Task: estimate the DFT-PBE result for LiZnPO4 in I-4 (+1% uniaxial strain along [001]).
Answer: hole effective mass (harmonic mean over directions) 2.774 m₀